First-principles data

At the SG4 level, a NiBi<sub>4</sub>(100) slab in P4/nbm, #125 (film thickness 9.7 Å) shows a workfunction of 3.56 eV. At the GAM level, a ScCo<sub>2</sub>BSi(100) slab in I4mm, #107 (film thickness 3.6 Å) shows a workfunction of 3.89 eV. According to BEEF-vdW, the (10-11) surface of NbAu4 in R-3m (10.0 Å film) has a workfunction of 5.01 eV. At the r2SCAN+D3(BJ)-ATM level, the (101) surface of V5S4 in I4/m (11.8 Å film) shows a workfunction of 3.79 eV. At the v2-sregTM level, a TiIrGe(11-20) slab in P-6m2, #187 (film thickness 4.2 Å) shows a workfunction of 4.55 eV. At the HSE06 hybrid DFT level, a MAX-phase Ti<sub>2</sub>GaC(10-10) slab (film thickness 10.5 Å) shows a workfunction of 3.69 eV. At the HSE06 hybrid DFT level, a (11-20) film of Ti6GaN (about 12 Å thick (on the ordered crystal's own axes), with Zr for the outermost Ti) shows a workfunction of 3.48 eV. At the r2SCAN meta-GGA level, a (001)-cut slab of Ir<sub>2</sub>NiGe<sub>4</sub> (film thickness ~11 Å, plane indexed on the ordered lattice, Ru replacing the outermost Ir atoms) shows a workfunction of 4.41 eV. At the optB88-vdW level, a NiTe(11-20) slab in R3m, #160 (film thickness 10.3 Å) shows a workfunction of 4.70 eV. At the DFT (PBEsol) level, a TaCoNiSi<sub>3</sub>(11-20) slab in R3m, #160 (film thickness 9.6 Å) shows a workfunction of 4.60 eV. According to r2SCAN meta-GGA, a VMo<sub>2</sub>CrN<sub>4</sub>(11-20) slab in P3m1, #156 (film thickness 4.2 Å) has a workfunction of 4.05 eV. According to r2SCAN meta-GGA, a CaNiSi<sub>2</sub>(11-20) slab in P6<sub>3</sub>/mmc, #194 (film thickness 9.6 Å) has a workfunction of 3.97 eV. According to r2SCAN meta-GGA, the (110) surface of MoAs2 in C2/m (6.1 Å film) has a workfunction of 4.80 eV. According to DFT-LDA, the (110) surface of Zr2VN2 in C2/m (16.4 Å film) has a workfunction of 2.45 eV. At the r2SCAN meta-GGA level, a Ti<sub>2</sub>VPd<sub>8</sub>(001) slab in C2/m, #12 (film thickness 11.9 Å) shows a workfunction of 3.98 eV. At the MS0 level, a BaAg<sub>2</sub>Sb<sub>2</sub>(110) slab in P4/nmm, #129 (film thickness 7.2 Å) shows a workfunction of 4.02 eV.